First-principles data

When interstitial Ni in beta-carborundum (neutral) is calculated with HSE06, the interatomic separation r(Ni-C) for the 4 C atoms closest to Ni is 1.98 Å, the Ni–C bond-stretching stiffness for each of the 4 C atoms closest to Ni is 9.9 eV/Å², the interatomic separation r(Ni-Si) for the 6 Si atoms closest to Ni is 2.25 Å and the Ni–Si bond-stretching stiffness for each of the 6 Si atoms closest to Ni is 4.6 eV/Å².
We ran PBEsol on Ni at a substitutional site in cubic diamond (carbon) (charge -1, 3 unpaired electrons) (remark: its small supercell probably lowers the symmetry; from a small supercell, whose images affect the defect strongly) and found that its interatomic separation r(Ni-C) for the 4 C atoms closest to Ni is 1.76 Å and its Ni–C bond-stretching stiffness for each of the 4 C atoms closest to Ni is 22.8 eV/Å².